DFT results

PET-OMat-S (machine-learned potential) predicts that ordered Cd₀.₆₂₅Hg₀.₃₇₅Te in Pm, No. 6 (ordered Pm structure with 46% unlike-atom pairs) has an energy relative to the Pm ordering with 33% unlike pairs of 0.567 meV/atom.